crystal	symmetry	case	functional	remark	result
4H-SiC	P63mc	P on C's site next to a vacancy of C, on the hexagonal site of C and the quasi-cubic site of C, net spin 0 μB at charge +1 and 1 μB at charge 0	DD-r2SCAN	one charge is never the lowest (negative U); such values missed their lab check	reorganization energy in charge state +1, from the optimized geometry of charge state 0 0.69 eV; mean number of phonons emitted (Huang–Rhys factor) on relaxing in charge state +1 from the charge 0 geometry 18; ħω_eff, charge state q = +1, along the +1/0 configuration coordinate 35 meV; reorganization energy in charge state 0, from the optimized geometry of charge state +1 0.56 eV; mean number of phonons emitted (Huang–Rhys factor) on relaxing in charge state 0 from the charge +1 geometry 17; ħω_eff, charge state q = 0, along the +1/0 configuration coordinate 29 meV
zinc-blende GaAs	F-43m	interstitial arsenic, spin state with total moment 0 μB for defect charge +1 and 1 μB for defect charge 0, metastable form of the defect at charge 0	HISS	such values missed their lab check	reorganization energy in charge state +1, from the optimized geometry of charge state 0 0.87 eV
α-quartz SiO2	P3221	fluorine replacing oxygen complexed with hafnium replacing silicon, spin state with total moment 1 μB for defect charge 0 and 0 μB for defect charge -1, metastable form of the defect at charge -1	HSE06	it has rearranged away from the named sites; one charge is never the lowest (negative U); such values missed their lab check	reorganization energy in charge state 0, from the optimized geometry of charge state -1 1.82 eV; reorganization energy in charge state -1, from the optimized geometry of charge state 0 2.06 eV
diamond cubic Si	Fd-3m	sulfur on a lattice site complexed with selenium on a lattice site, overall spin moment 1 μB when the defect charge is +1, 0 μB when it is 0	HISS	depends on the cell's size; such values missed their lab check	reorganization energy in charge state +1, from the optimized geometry of charge state 0 0.01 eV; mean number of phonons emitted (Huang–Rhys factor) on relaxing in charge state +1 from the charge 0 geometry 0.53; ħω_eff, charge state q = +1, along the +1/0 configuration coordinate 25 meV; reorganization energy in charge state 0, from the optimized geometry of charge state +1 0.01 eV; mean number of phonons emitted (Huang–Rhys factor) on relaxing in charge state 0 from the charge +1 geometry 0.52; ħω_eff, charge state q = 0, along the +1/0 configuration coordinate 24 meV
B4 ZnO	-	gallium replacing zinc complexed with a zinc vacancy defect, overall spin moment 2 μB when the defect charge is +1, 1 μB when it is 0	HSE06	such values missed their lab check	reorganization energy in charge state +1, from the optimized geometry of charge state 0 0.58 eV; mean number of phonons emitted (Huang–Rhys factor) on relaxing in charge state +1 from the charge 0 geometry 18; ħω_eff, charge state q = +1, along the +1/0 configuration coordinate 24 meV; reorganization energy in charge state 0, from the optimized geometry of charge state +1 0.75 eV; mean number of phonons emitted (Huang–Rhys factor) on relaxing in charge state 0 from the charge +1 geometry 21; ħω_eff, charge state q = 0, along the +1/0 configuration coordinate 30 meV
monoclinic HfO2	P21/c	calcium replacing hafnium complexed with the fluorine interstitial, overall spin moment 0 μB when the defect charge is -1, 1 μB when it is -2	HSE06	the same atoms are lower as another defect; a lower electronic state was found; it has rearranged away from the named sites; one charge is never the lowest (negative U); from an extrapolated curve; such values missed their lab check	reorganization energy in charge state -2, from the optimized geometry of charge state -1 4.27 eV; mean number of phonons emitted (Huang–Rhys factor) on relaxing in charge state -2 from the charge -1 geometry 120
α-Al2O3	-	nickel interstitial, overall spin moment 1 μB when the defect charge is +1, 0 μB when it is 0	HISS	such values missed their lab check	reorganization energy in charge state +1, from the optimized geometry of charge state 0 2.43 eV; reorganization energy in charge state 0, from the optimized geometry of charge state +1 2.12 eV
beta-Si3N4	P63/m	silicon vacancy defect complexed with the hydrogen interstitial, overall spin moment 1 μB when the defect charge is -2, 0 μB when it is -3	HISS	one charge is never the lowest (negative U); such values missed their lab check	reorganization energy in charge state -2, from the optimized geometry of charge state -3 0.93 eV; mean number of phonons emitted (Huang–Rhys factor) on relaxing in charge state -2 from the charge -3 geometry 13; ħω_eff, charge state q = -2, along the -2/-3 configuration coordinate 62 meV; reorganization energy in charge state -3, from the optimized geometry of charge state -2 1.02 eV; mean number of phonons emitted (Huang–Rhys factor) on relaxing in charge state -3 from the charge -2 geometry 14; ħω_eff, charge state q = -3, along the -2/-3 configuration coordinate 66 meV